Simulation summary

Task: estimate the r2SCAN + Landauer transport result for the fcc Cu(111) / D022 Al3Nb(112) junction (lower crystal first, 15:3 ratio of surface cells, max. strain 2.1%, 11° between close-packed directions of adjacent crystals) (remark: this method missed its lab check on sharp joins of pure metals; an idealized interface; sensitive to the cell, as the crystal has few channels).
Answer: RA product 7.10 fΩ m², 1 − T̄ for electrons incident from the lower Cu (T̄ = mean transmission probability) 92.9 %, mean electron reflection probability for incidence from the upper Al₃Nb 20.0 % and Landauer–Büttiker conductance per unit area 0.07942 ×10¹⁵ S/m²

Q: What does rev-vdW-DF2 give for TaBr surface species on a TaSi₂(101̄2) slab with silicon termination?
A: The minimum bond length from adsorbed-species tantalum to surface silicon is 2.55 Å, the minimum Ta(ads)-Ta(surf) bond distance is 3.15 Å and the Ta–Br bond length in the adsorbate is 2.45 Å.

Q: What does optB86b-vdW on r2SCAN geometries give for lanthanum diffusion by exchange with a vacancy in cubic Rh (rhodium) (#225) (substitutional on the Rh site, paired with V_Rh) (remark: the same calculation in r2SCAN missed its lab check on differences between solutes)?
A: The activation energy for diffusion including vacancy formation, thermal equilibrium vacancies is 2.91 eV and the activation energy of diffusion at a fixed vacancy concentration is 0.86 eV.

Q: What does transition-state theory on optB88-vdW//r2SCAN+rVV10 give for the reaction O-H* + acetone → O-(acetone·H)* on methylated a-SiO₂ (SiOCH model) with 2.8 Si-CH₃ and 1.4 OH per nm² (at a gas pressure of 10 Pa, in a 1.45 nm² simulation cell) (remark: r2SCAN+rVV10 missed its lab check on sticking probabilities; one patch of a glass that a learned potential made; the product can fall back, so it assumes a further step that takes 1 s; the slab may have a lower form)?
A: The common logarithm of the net per-site reaction rate in s⁻¹ at 150 °C, competition from other reactions ignored is -11.0, the common logarithm of the net per-site reaction rate in s⁻¹ at 250 °C, competition from other reactions ignored is -11.2, the common logarithm of the net per-site reaction rate in s⁻¹ at 350 °C, competition from other reactions ignored is -11.7 and the common logarithm of the net per-site reaction rate in s⁻¹ at 450 °C, competition from other reactions ignored is -12.1.

Q: What does ωB97X-D3(BJ) give for the insertion channel of the gas-phase SiH₂ + HfI₄ reaction leading to Hf(SiH₂I)I₃ (remark: the bond is only partly broken in the product)?
A: The q_Hirshfeld(Hf) in the product is 0.32 e and the q_Hirshfeld(Si) in the product is 0.14 e.

Task: estimate the r2SCAN result for a Zn atom (bonded to 4 O; 3.58 Å from the defect) at interstitial H (charge +1; as a hydroxyl; nearest metals Ga at 2.4 Å, In at 2.6 Å, In at 2.7 Å, In at 2.8 Å and In at 3.1 Å) in amorphous In-Ga-Zn-O (In:Ga:Zn = 2:1:3) (remark: not checked against measurements; a learned potential made the glass; without the cell's charged background, about 0.2 eV higher per unit of positive charge; with the core hole its sign may differ).
Answer: initial-state chemical shift of the Zn 1s binding energy from its mean in the defect-free film 0.44 eV and initial-state Zn 1s core-level shift (CLS) from the same atom's binding energy in the pristine structure 0.21 eV

Q: What does r2SCAN+rVV10 give for monoclinic (P21/c) ZrO2 with Al on 6.25% of the cation sites, Sc on 6.25% of the cation sites and compensating vacancies on 3.12% of the O sites (stress-free, one quasi-random Zr28Al2Sc2O62 cell)?
A: The CN_eff(Al) is 5.3, the average first-shell bond length of Al is 1.918 Å, the CN_eff(Zr) is 6.5, the average first-shell bond length of Zr is 2.131 Å, the CN_eff(Sc) is 6.7 and the average first-shell bond length of Sc is 2.156 Å.

Q: What does optB88-vdW//rev-vdW-DF2 give for the loss of one H atom from adsorbed CH₃CCH to the Ru(101̄1) surface, leaving CH₃CC* and H* (remark: not checked against measurements)?
A: The surface reaction energy ΔE, each adsorbate in its own cell is -0.33 eV.

Task: estimate the RPBE result for the (011) twin boundary of TiSi₂ in its C54 structure (axes ordered a < b < c) (remark: not checked against measurements).
Answer: specific grain boundary energy 0.303 J/m^2

Q: What does scalar-relativistic r2SCAN give for a two-atom system of uncharged Ca and Pb in free space (most stable electronic state found within the spin-unrestricted approach)?
A: The 2M_S at R = 0.3 Å is 2, the 2M_S at R = 0.35 Å is 2, the 2M_S at R = 0.4 Å is 2, the 2M_S at R = 0.45 Å is 2, the 2M_S at R = 0.5 Å is 2 and the 2M_S at R = 0.6 Å is 2.

Task: estimate the r2SCAN + T-matrix and Boltzmann transport result for a substitutional chromium impurity at the silicon site (CrSi) in 3C-silicon carbide (#216) (charge state +2, free-carrier scattering neglected) (remark: this method missed its lab check on dopants that give free carriers; the defect's scattering is probably a little low; may not be converged in the phonon mesh).
Answer: lattice thermal conductivity at 300 K for a defect concentration of 1 × 10¹⁷ cm⁻³ 504 W/m-K, lattice thermal conductivity (LTC) with 1 × 10^18 defects/cm^3 at T = 300 K 497 W/m-K, phononic thermal conductivity at 300 K with 1 × 10¹⁹ defects per cubic centimetre 443 W/m-K, κL at 300 K with 1 × 10²⁰ defects/cm³ 281 W/m-K and lattice thermal conductivity at 300 K for a defect concentration of 1 × 10²¹ cm⁻³ 129 W/m-K

Q: What does HSE06 on r2SCAN+rVV10 geometries give for monoclinic (P21/c) Hf0.5Zr0.5O2 with Sn on 18.8% of the cation sites (stress-free, one quasi-random Hf13Zr13Sn6O64 cell) (remark: not checked against measurements)?
A: The shift of the highest occupied level from its position in the polar Pca2_1 phase, using anion alignment is 0.08 eV and the CBO with respect to the polar Pca21 phase, aligned at the anions is -0.11 eV.

Task: estimate the r2SCAN ΔSCF result for a Ga atom (neighbours O at 1.83, 1.85 and 1.86 Å; H at 1.70 Å; nearest metal Ga at 2.99 Å; 1.7 Å from the defect) at an O vacancy holding one H (charge +1; as H on metal; the missing O was bonded to 1 In and 2 Ga; nearest metals Ga at 1.7 Å, Ga at 1.9 Å, In at 2.2 Å, Ga at 3.4 Å and In at 3.4 Å) in amorphous In-Ga-Zn-O (In:Ga:Zn = 1:4:1) (remark: not checked against measurements; a learned potential made the glass; without the cell's charged background, about 0.2 eV higher per unit of positive charge).
Answer: Ga 2p core-level binding energy shift relative to the Ga average in the defect-free film 0.66 eV

Task: estimate the ωB97M-V/SMD//B3LYP-D4 with 12 explicit outer waters result for the aqueous equilibrium [MoO2(O2)2]²⁻ + H2O2 ⇌ [MoO(O2)3]²⁻ + H2O (ligand, in any protonation state: peroxide) (remark: not checked against measurements, and ωB97M-V/SMD's mean absolute error on binding constants is 1.8 log units).
Answer: common logarithm of the reaction equilibrium constant at 25 °C 1.7 and standard reaction free energy ΔG° at 25 °C -9.8 kJ mol⁻¹

Q: What does r2SCAN give for H-doped Σ3 (112)[11̄0] symmetric tilt grain boundary in bcc W (lowest-energy interstitial site, one solute atom per 0.74 nm²) (remark: this method missed its lab check)?
A: The solute segregation energy, referenced to an interstitial site in bulk W (negative values favour segregation) is -0.65 eV.

Q: What does RPBE give for diffusion of the interstitial O along the Σ3 (111)[1-10] symmetric tilt grain boundary in CsCl-type RuAl (remark: not checked against measurements)?
A: The Em along [11̄0] is 1.14 eV, the Em along [112̄] is 1.14 eV, the migration barrier along the easiest direction, referenced to bulk is -0.12 eV and the migration barrier in the easiest direction minus the bulk's, plus the segregation energy is -0.96 eV.

Q: What does r2SCAN+rVV10 give for (0001)-oriented wurtzite-type Al₀.₆₇Sc₀.₃₃N between Ru(0001) electrodes at zero bias (6 cation planes thick, ordered alloy with zigzag chains of the rarer cation, hcp Ru strained to fit the film, abrupt single-domain model, planes counted from the interface that the polarization points away from) (remark: not checked against measurements)?
A: The layer-averaged cation Bader charge (cation layer 1) is 2.20 e, the layer-averaged cation Bader charge (cation layer 2) is 2.23 e, the layer-averaged cation Bader charge (cation layer 3) is 2.23 e, the layer-averaged cation Bader charge (cation layer 4) is 2.22 e, the layer-averaged cation Bader charge (cation layer 5) is 2.22 e and the layer-averaged cation Bader charge (cation layer 6) is 2.12 e.

Task: estimate the PBE0-D3(BJ)/SMD//B3LYP-D4 result for the cleavage of the Si–O bond by aqueous OH⁻ in the Si(OH)₃-OSiH₃ cluster model of SiO₂ (4 added explicit waters, c(etchant) = 1 mol/L, along the associative path) (remark: this method missed its lab check; the change with temperature is unreliable).
Answer: log10 of the Eyring rate constant per bond (s⁻¹) at 80 °C and 1 M etchant 2.3

Task: estimate the r2SCAN result for an H atom (of a hydroxyl; nearest O at 0.973 and 2.37 Å; its O has Zn at 2.05 Å (which has 5 O), Zn at 2.08 Å (5 O), In at 2.34 Å (5 O)) at interstitial H (charge +1; as a hydroxyl; nearest metals Zn at 2.5 Å, Zn at 2.6 Å, In at 2.7 Å, Zn at 2.9 Å and Zn at 3.0 Å) in InGaZnO₄ quenched into the amorphous state at 3 K ps⁻¹ (remark: such values missed their lab check, which had only other elements; a learned potential made the glass).
Answer: electric quadrupole coupling constant C_Q of the ²H nucleus 0.282 MHz and EFG asymmetry parameter η 0.04

Task: estimate the ωB97X-D3(BJ) result for gaseous TiH(CH3)Cl2.
Answer: total dipole moment 1.76 D

Q: What does r2SCAN+rVV10 give for wurtzite AlN with La on 33.3% of the cation sites ((0001) film at -2% biaxial strain, one quasi-random Al32La16N48 cell, uniform polarization reversal through the layered hexagonal structure) (remark: not checked against measurements; the saddle didn't fully converge)?
A: The ΔEsw (switching barrier) is 322.0 meV per formula unit.

Task: estimate the RPBE-D3//r2SCAN+rVV10 result for H2S adsorbed on Ge(111), with one Cl on each top Ge atom (coverage 0.80 per nm², intact) (remark: not checked against measurements).
Answer: adsorption energy, defined as E(adsorbate/surface) − E(surface) − E(free adsorbate) -0.16 eV

Q: What does PBEsol at r2SCAN's lattice give for boron in an interstitial position (Bᵢ) in zinc blende SiGe (an ordered alloy, charge +1, C3v symmetry, local vibrational mode: the highest of 3 found about its light atoms) (remark: the structure may be metastable in r2SCAN; further local modes may be missing)?
A: The harmonic mode frequency ω (64-site supercell, Brillouin zone sampled at one point) is 656 cm-1.

Q: What does r2SCAN-D4/SMD//B3LYP-D4 give for the wet-etch reaction in which aqueous OH⁻ breaks the Ge-Ge bond of germanium modeled as a GeF₃-GeH₃ cluster (3 added explicit waters, c(etchant) = 1 mol/L, along the associative path) (remark: this method missed its lab check; no saddle was found, so a constrained structure stands in for it)?
A: The first transition-state free energy with respect to infinitely separated reactants (germanium–oxygen bond formation and hydrogen transfer, 25 °C) is 33.6 kJ mol⁻¹.